* H-terminated 4H-SiC(0001̄) with bilayer steps, reaction SiHCl(g) + H* → SiH2Cl* (insertion in a surface bond) at a surface Si atom at a step's edge, lateral cell area of 2.62 nm²: r2SCAN+rVV10 d(Si–Si) at the TS (bond formed) 2.43 Å, TS distance between the Si and H atoms that become bonded 1.58 Å, TS bond length of the Si–H bond that is cleaved 1.94 Å, lower bound on the imaginary frequency of the transition state 456 cm⁻¹
* 2×1-reconstructed Si(001) with rebonded SB steps, otherwise H-terminated, reaction SiH2I2(g) → SiH2I* + I* (dissociative adsorption) at two neighbouring rebonded atoms at a step's foot (bare Si and bare Si), lateral cell area of 4.73 nm²: r2SCAN+rVV10 d(Si–Si) at the TS (bond formed) 3.41 Å, TS distance between the I and Si atoms that become bonded 2.75 Å, TS bond length of the Si–I bond that is cleaved 2.56 Å, lower bound on the imaginary frequency of the transition state 65 cm⁻¹
* bare Si₀.₇₅Ge₀.₂₅(001)-2×1 surface, epitaxially strained to silicon (−1.0%), reaction SiH2Cl2(g) → SiHCl2* + H* (dissociative adsorption) at the two atoms of one dimer (bare Si and bare Si), lateral cell area of 2.36 nm²: r2SCAN+rVV10 (remark: one random arrangement of the alloy) d(Si–Si) at the TS (bond formed) 3.03 Å, TS distance between the H and Si atoms that become bonded 1.70 Å, TS bond length of the Si–H bond that is cleaved 1.61 Å, lower bound on the imaginary frequency of the transition state 170 cm⁻¹
* H-covered Si0.5Ge0.5(001)-2×1, strained to the lattice of Si (−2.0%), reaction Si3H8(g) + H* → SiH3* + Si2H6(g) (exchange with a surface group; the molecule's Si atom gives one of its own H atoms to the leaving group, and takes the surface's) at a surface Si atom, 2.36 nm² cell: r2SCAN+rVV10 (remark: one random arrangement of the alloy) d(Si–Si) at the TS (bond formed) 3.36 Å, distance between Si and H at the transition state, the shorter of two bonds the reaction forms 1.69 Å, distance between Si and H at the transition state, the longer of two bonds the reaction forms 2.52 Å, R(Si-Si) in the transition-state geometry, bond broken 2.68 Å, R(Si-H) in the transition-state geometry, shorter of the two bonds broken 1.50 Å, TS bond length of the longer of the two Si–H bonds that are cleaved 1.61 Å